Simulation summary

| formula | system | functional | remark | mean F-Zr ICOHP (added F bonded to 2 Zr) [eV] | mean F-Zr bond order ICOBI (added F bonded to 2 Zr) |
|---|---|---|---|---|---|
| initially clean monoclinic ZrO₂(-111) with 10.5 O per nm² each replaced by 2 F | A = 1.33 nm² per surface cell | r2SCAN+rVV10 | a rebuilt layer, which a real surface needn't reach; from a provisional projection | -3.75 | 0.41 |